First-principles data

* rubidium hexaiodopalladate (Rb2PdI6) in I4/m: HSE06 computed widest gap near the Fermi level 0.886 eV, computed gap between filled and empty levels 0.886 eV
* Pb7S3Se4 in C2/m, neutral Se antisite on the S site (SeS) (site 2 of 2), periodic cell with 28 atoms: B3LYP computed widest gap near the Fermi level 1.249 eV, computed gap between filled and empty levels 1.249 eV
* VSc2O5 in I-4, substitutional Nb impurity at the vanadium site (Nb_{V}) (4-fold site), 1/5 substitution: HSE06 (remark: doubtful) computed widest gap near the Fermi level 1.841 eV
* Li2In2STe3 in C2, neutral Te vacancy (site 2 of 2), 32-atom cell: HSE06 computed widest gap near the Fermi level 1.927 eV, computed gap between filled and empty levels 1.927 eV
* Lu2Ba2O5 in P4/mmm: r²SCAN computed widest gap near the Fermi level 2.357 eV, computed gap between filled and empty levels 2.357 eV
* Ba3AlN3 in P63/m, In substituting for Al, 1 in 6: PBEsol computed widest gap near the Fermi level 0.303 eV, computed gap between filled and empty levels 0.303 eV
* BaTeS3 in Pnma, substitutional Pb impurity at the Ba site (PbBa), 1/8 substitution: HSE06 computed widest gap near the Fermi level 2.727 eV, computed gap between filled and empty levels 2.727 eV
* RbKAuP in Amm2, S substituting for P (6-fold site), 1 in 8: PBEsol computed widest gap near the Fermi level 0.756 eV, computed gap between filled and empty levels 0.000 eV
* AlInCu2O4 in Pmma: DD-PBE0 computed widest gap near the Fermi level 2.703 eV, computed gap between filled and empty levels 2.703 eV
* NaO2Br in P21/c, neutral O interstitial, 32-atom cell: LDA computed widest gap near the Fermi level 1.916 eV, computed gap between filled and empty levels 1.916 eV
* SnHfMg2O6 in R3, substitutional vanadium impurity at the Hf site, 1/4 substitution: r2SCAN-L computed widest gap near the Fermi level 2.302 eV, computed gap between filled and empty levels 0.000 eV
* B2PSb in R3m, Si substituting for Sb, 1 in 7: LAK computed widest gap near the Fermi level 0.753 eV, computed gap between filled and empty levels 0.000 eV